* Zn₃HgS₃Se (Pm, #6): r²SCAN+D4 E_form -0.77 eV atom⁻¹